DFT results

According to r2SCAN+U, Rb2CoFeO4 (space group C2, #5) has a volume per atom of 16.5 A^3/atom.